First-principles data

HSE06@PBE predicts that a freestanding sheet of ordered InSe0.5S0.5 (remark: doubtful) has an ionization energy of 6.68 eV.